{"compound": "monoclinic Ga2AlAsSe3", "space_group": "Cm", "method": "PBE0-1/3", "volume [A^3/atom]": 24.5}
{"compound": "hexagonal W3Se2Te4", "space_group": "P-6m2", "system": "-0.8% uniaxial strain along [0001]", "method": "HLE17", "calculated VBM–CBM gap [eV]": 0.15}
{"compound": "hexagonal hafnium titanium boride (HfTi2B6)", "space_group": "P6/mmm", "method": "r²SCAN", "intrinsic resistivity at 300 K [μΩ cm]": 6.4}
{"compound": "Sc4SnO8", "space_group": "C2/m", "method": "r²SCAN", "electron band mass [m_e]": 0.76}